{"compound": "Sb1 Sc2 Te1", "space_group": "P4/mmm", "method": "LDA", "formation energy from the elements [eV/atom]": -1.2}
{"compound": "Al1 N5 Sb4", "space_group": "R3m", "method": "PET-OMAD-S (machine-learned potential)", "remark": "without LO-TO splitting", "highest optical phonon frequency at Γ [1/cm]": 748}
{"compound": "Cd4SnSiO8", "space_group": "I-4", "method": "PBEsol", "remark": "doubtful", "one-third of the trace of the high-frequency dielectric tensor": 4.393, "orientationally averaged refractive index in the long-wavelength limit": 2.096}
{"compound": "Ba1 Na4 Sb2", "space_group": "R3̄m", "method": "PBEsol", "remark": "doubtful", "static dielectric constant ε0": 22}